First-principles data

Task: estimate the DD-PBE0 on HSE06 geometries result for Ca on Ga's site next to Li on Ga's site in wurtzite GaN [P63mc] (charge -2, spin 1/2, about Cs symmetry, nucleus: Ga with 4 N at 1.92 to 1.96 Å, 4.65 Å from the atom with the most spin, mean of 2 alike) (remark: the isotropic part lacks core polarization).
Answer: isotropic hyperfine parameter a(⁶⁹Ga) 2.20 MHz and ⁶⁹Ga anisotropic hyperfine parameter b (A∥ = a + 2b) 1.80 MHz